DFT results

Zn2SeS (space group P4/nmm, No. 129), 4/4 SL by r2SCAN => D_calc 5.720 g/cm³, avg. NN distance r_NN 2.522 Å, length of lattice vector a 3.676 Å, c lattice constant 20.77 Å, average distance from Se to its 6 nearest neighbors 2.638 Å, average distance from S to its 6 nearest neighbors 2.560 Å
Cd2In2BiSbSe2 (space group Pm), 2 + 2 superlattice by r2SCAN => D_calc 5.931 g/cm³, avg. NN distance r_NN 2.725 Å, length of lattice vector a 9.047 Å, unit-cell parameter b 4.559 Å, c lattice constant 12.80 Å, angle β between the conventional lattice vectors a and c 90.58 deg
Y6PdPtZn4 (space group Pmmm, No. 47), 2/2 SL by r2SCAN => D_calc 6.866 g/cm³, avg. NN distance r_NN 3.032 Å, length of lattice vector a 3.544 Å, unit-cell parameter b 10.50 Å, c lattice constant 14.25 Å, average distance from Pd to its 8 nearest neighbors 3.040 Å
Cu2InGaO4 (space group R-3m, No. 166), 2/2 SL by HSE06 => D_calc 6.315 g/cm³, avg. NN distance r_NN 1.908 Å, length of lattice vector a 3.143 Å, c lattice constant 69.25 Å, average distance from In to its 6 nearest neighbors 2.139 Å, average distance from Ga to its 6 nearest neighbors 2.047 Å
Ni2MnFe (space group P4/mmm), 1 + 1 superlattice by PBEsol (remark: not the ground state) => D_calc 8.860 g/cm³, avg. NN distance r_NN 2.459 Å, length of lattice vector a 3.477 Å, c lattice constant 3.537 Å, average distance from Fe to its 12 nearest neighbors 2.473 Å, average distance from Mn to its 12 nearest neighbors 2.473 Å
TiMoS2TeSe (space group P3m1, No. 156), 2/2 SL by r²SCAN+rVV10 => D_calc 5.427 g/cm³, avg. NN distance r_NN 2.497 Å, length of lattice vector a 3.372 Å, c lattice constant 25.76 Å, average distance from Se to its 3 nearest neighbors 2.557 Å, average distance from Te to its 3 nearest neighbors 2.748 Å
Fe6AlGa (space group Pmmn), 2 + 2 superlattice by PBEsol => D_calc 7.894 g/cm³, avg. NN distance r_NN 2.448 Å, length of lattice vector a 4.005 Å, unit-cell parameter b 5.660 Å, c lattice constant 8.014 Å, average distance from Ga to its 8 nearest neighbors 2.452 Å
B1 zinc sulfide by r2SCAN => D_calc 4.985 g/cm³, avg. NN distance r_NN 2.532 Å, length of lattice vector a 5.064 Å, average distance from Zn to its 6 nearest neighbors 2.532 Å [experimental value: ZnS (phase not stated): density = 4.102 g/cm³]
Hf4ZrTiN2 (space group Cmmm, No. 65), 2/2 SL by r2SCAN => D_calc 10.72 g/cm³, avg. NN distance r_NN 2.207 Å, length of lattice vector a 4.752 Å, unit-cell parameter b 9.088 Å, c lattice constant 12.64 Å, average distance from Zr to its 2 nearest neighbors 2.376 Å
Na2Cu2BrClI2 (space group P3m1, No. 156), 1/1 SL by HSE06 => D_calc 3.662 g/cm³, avg. NN distance r_NN 2.570 Å, length of lattice vector a 4.426 Å, c lattice constant 14.49 Å, average distance from Br to its 4 nearest neighbors 2.700 Å, average distance from Cl to its 4 nearest neighbors 2.586 Å
Mg4La6GaSn (space group Cmmm, No. 65), 1/1 SL by PBEsol => D_calc 5.353 g/cm³, avg. NN distance r_NN 3.282 Å, length of lattice vector a 5.451 Å, unit-cell parameter b 16.45 Å, c lattice constant 7.744 Å, average distance from Sn to its 12 nearest neighbors 3.529 Å
ZrTl3Cd3 (space group R-3m), 1 + 1 superlattice by r2SCAN => D_calc 9.730 g/cm³, avg. NN distance r_NN 3.122 Å, length of lattice vector a 6.244 Å, c lattice constant 15.79 Å, average distance from Tl to its 10 nearest neighbors 3.149 Å, average distance from Cd to its 10 nearest neighbors 3.163 Å